First-principles data

crystal & space group & system & functional & remark & result \\
\hline
Ni3Cu & I4/mmm & neutral Ni vacancy, Ni-rich & r2SCAN meta-GGA & - & ΔE$_f$ 1.48 eV \\
CuAlP$_2$Se$_6$ & R3 & H interstitial defect ($\mathrm{H_{i}}$) & r2SCAN+rVV10, against HSE06's band edges & - & donor depth below E$_c$ 1.11 eV; acceptor level above the VBM 1.26 eV; deepest defect level measured from the nearest band edge 1.11 eV; formation energy of H_i⁺ at the VBM relative to H$_2$ gas 0.29 eV \\
LaRh & P63/mmc & - & r2SCAN meta-GGA & - & density 8.11 g/cm3; E$_{hull}$ (compound itself excluded from the hull) -79 meV/atom; cohesive energy E$_c$ 5.49 eV atom⁻¹; DOS(E$_F$) 0.32 per eV per atom \\
Rb5Ti8O18 & Pm & - & r2SCAN meta-GGA & - & volume per atom 14.1 Å³ per atom \\
Ir$_8$As$_8$Te$_3$Se$_5$ & R3 & (01$\bar{1}$2) surface plane & r2SCAN+rVV10 & - & surface formation energy 1.49 J/m² \\
RbScAl$_4$CTeSe$_5$ & Cm & - & r2SCAN+rVV10 & - & volume per atom 23.7 Å³ per atom \\
MgZnSi2O6 & R3 & - & r2SCAN meta-GGA & - & shear modulus 154 GPa; E-modulus 384 GPa \\
Ca$_5$V$_3$O$_{13}$ & P$\bar{1}$ & - & r2SCAN+U & - & magnetization M 0.00 μB/atom \\
La$_2$Zr$_4$Ti$_2$N$_9$ & C2/m & - & r2SCAN meta-GGA & - & enthalpy of formation -1.74 eV atom⁻¹ \\
La$_2$Ti$_3$O$_9$ & C2/m & - & r2SCAN+rVV10 & with most of the surface rearranged & elongation of the equilibrium crystal shape 1.07; particle flatness (Wulff model) 1.09; dominant facet family's share of the equilibrium crystal shape (ECS) area 25 %; area-averaged γ of the equilibrium crystal shape (ECS) 1.35 J/m²; formation energy of a 5-nanometer particle -3.468 eV atom⁻¹ \\
In8CAs7HS31 & P1 & - & r2SCAN+rVV10 & - & magnetization M 0.00 μB/atom \\
BiInSn2O8 & Immm & - & HSE06 hybrid DFT & - & calculated VBM–CBM gap 1.30 eV \\